Calculated properties

Task: estimate the HSE result for the point defect Se_i× in Hg2SeTe [R3m] (32-atom cell, from the pure elements) (remark: doubtful: it includes the strain energy of another functional's geometry).
Answer: formation energy 1.33 eV

Q: What does HSE give for the (110) ScPd2Pb surface [Fm-3m] (9.3 Å film)?
A: The work function is 4.04 eV.

Task: estimate the HSE result for Zr4IrRh2Co [Pm].
Answer: calculated band gap 0.00 eV

Task: estimate the HISS result for the (11-20) surface of O3-NaTiS2 [R-3m] (13.9 Å film) (remark: doubtful: it includes the strain energy of another functional's geometry).
Answer: surface energy 0.22 J/m²

Task: estimate the SCAN result for a two-dimensional (2D) nanosheet of ScGeBiTe4 [R3m] (1 layer) (remark: doubtful).
Answer: ionization energy 5.98 eV

Task: estimate the HSE result for the (100) Pt5NiGeSi2 surface [I-4m2] (5.8 Å film).
Answer: calculated band gap 0.00 eV

Task: estimate the r²SCAN result for the (11-20) La4N2O surface [R-3m] (7.2 Å film).
Answer: work function 2.52 eV

Task: estimate the MS2 result for Ca2Sn2TeSeO12 [C2] (remark: doubtful: it includes the strain energy of another functional's geometry).
Answer: formation energy -1.86 eV per atom

Q: What does WC give for the (100) surface of InAl4PSb4 [I-4] (19.2 Å film) (remark: doubtful: it includes the strain energy of another functional's geometry)?
A: The surface energy is 0.94 J/m².

Task: estimate the GGA-PBEsol result for the (11-20) surface of Pb2SnSeTe2 [P3m1] (6.7 Å film).
Answer: ionization energy 4.48 eV

Q: What does LDA give for TiCoPdGa [I-4m2] (remark: doubtful: the average over energy may be far from the value at the Fermi level itself, and can even change the other way)?
A: The density of states within about 0.4 eV of the Fermi level is 0.634 states/eV per atom.

Q: What does r²SCAN give for the (010) CdHg2Te3 surface [Cc] (13.8 Å film)?
A: The mean distance to the nearest neighbour is 2.793 Å, the distance between the film's outermost nuclei is 12.11 Å and the shortest distance between two atoms is 2.772 Å.

Q: What does r²SCAN give for Ta4Cr7Mo [C2221] (middle pair)?
A: The shortest distance between the two Mo atoms is 4.264 Å.

Q: What does PBEsol+DMFT give for VCo2Ga [Fm-3m]?
A: The largest lasting moment of a d shell in the paramagnet is 0.557 μB, the largest instantaneous moment of a d shell is 1.820 μB and the mass enhancement of the quasiparticles is 1.956.

Task: estimate the GGA-PBEsol result for InAlPSb [P2221].
Answer: formation energy -0.18 eV per atom

Q: What does r²SCAN give for the (010) MnPt2Zn8 surface [Immm] (10.5 Å film) (remark: not the ground state)?
A: The density of states within about 0.2 eV of the Fermi level is 0.333 states/eV per atom and the largest spin moment on one atom is 4.109 μB.

Q: What does r²SCAN give for the point defect Ca_Lu in LiLuPdGe [F-43m] (1 in 8)?
A: The substitution energy is 0.61 eV.

Q: What does optB88-vdW give for WMo2Ge6 [Immm]?
A: The density of states within about 0.2 eV of the Fermi level is 0.242 states/eV per atom.

Q: What does r²SCAN+SOC give for L12 Pt3Ag [Pm-3m]?
A: The density of states within about 0.4 eV of the Fermi level is 0.868 states/eV per atom.

Task: estimate the GFN1-xTB (tight binding) result for the point defect V_Ge× (site 3 of 11) in Ge11Si [Pm] (48-atom cell).
Answer: calculated gap between filled and empty levels 0.000 eV

Task: estimate the HSEsol result for the (110) surface of Li2BrI [I-42d] (6.4 Å film).
Answer: electron affinity 1.74 eV

Task: estimate the HSE result for ZrRuCoAl [Imm2].
Answer: calculated band gap 0.59 eV

Q: What does SevenNet-0 (machine-learned potential) give for MgCd4O5 [I4/mmm]?
A: The volume is 13.0 Å³ per atom.

Task: estimate the r²SCAN result for the (110) TiNbMoZn surface [P4mm] (6.9 Å film).
Answer: density of states within about 0.2 eV of the Fermi level 0.937 states/eV per atom

Q: What does optPBE-vdW give for the point defect Te_Zn× (next to 4 Te) in Cd3Zn2S2Te3 [Imm2] (30-atom cell)?
A: The calculated widest gap near the Fermi level is 0.223 eV and the calculated gap between filled and empty levels is 0.000 eV.

Task: estimate the LAK result for Ti3Pd2PtIn3 [P-62m].
Answer: density of states within about 0.4 eV of the Fermi level 0.444 states/eV per atom, spin polarisation near the Fermi level 19.32 % and largest spin moment on one atom 0.565 μB

Task: estimate the BEEF-vdW result for InGaAl2B2Sb6 [P1] (remark: doubtful: it includes the strain energy of another functional's geometry).
Answer: formation energy 0.19 eV per atom

Task: estimate the optB88-vdW result for the point defect Pt_Ge× in CaCuPtGe2 [I-4m2] (25-atom cell, from the pure elements) (remark: doubtful: it includes the strain energy of another functional's geometry).
Answer: formation energy -0.03 eV

Task: estimate the r²SCAN+SOC result for FrRb2TaTe4 [I-42m].
Answer: calculated band gap 1.56 eV

Q: What does HSE give for the point defect Re_Zn in chalcopyrite ZnSnP2 (1 in 8)?
A: The calculated widest gap near the Fermi level is 0.273 eV, the calculated gap between filled and empty levels is 0.000 eV, the net spin moment of the cell is 1 μB and the largest spin moment on one atom is 0.357 μB.
In the lab, ZnSnP2 (chalcopyrite, I-42d) shows a band gap of 1.45 eV (300 K, direct, undoped).

Q: What does r²SCAN give for the point defect Si_C (site 2 of 3) in Ta4TiC5 [R-3m] (1 in 20)?
A: The density of states within about 0.4 eV of the Fermi level is 0.294 states/eV per atom.

Q: What does r²SCAN+D3(BJ)-ATM give for the point defect V_Ta× in TaIrSi [Pnma] (24-atom cell, from the pure elements) (remark: doubtful: it includes the strain energy of another functional's geometry)?
A: The formation energy is 3.17 eV.